Simulation summary

A Zn atom (bonded to 5 O; 3.31 Å from the defect) at an O vacancy holding one H (charge +1; as H on metal; the missing O was bonded to 3 In and 1 Zn; nearest metals In at 1.8 Å, In at 2.5 Å, In at 2.8 Å, In at 2.9 Å and Zn at 3.0 Å) in low-density amorphous InGaZnO4 (5.53 g/cm³) was studied in r²SCAN (remark: not checked against measurements; a learned potential made the glass; without the cell's charged background, about 0.2 eV higher per unit of positive charge; with the core hole its sign may differ), where its initial-state ΔBE(Zn 1s) vs. the Zn mean in the defect-free film equals -0.02 eV and its initial-state contribution to the Zn 1s binding energy shift, referenced to the same atom with no defect present equals 0.09 eV.

An O atom (bonded to 2 In and 2 Zn at 2.02 to 2.12 Å) in amorphous In-Ga-Zn-O (In:Ga:Zn = 4:2:3) (undefected host, quenched structure no. 1) was studied in HSE06 on r²SCAN geometries (remark: such values missed their lab check; a learned potential made the glass), where its C_Q (e²qQ/h) of ¹⁷O equals 2.45 MHz.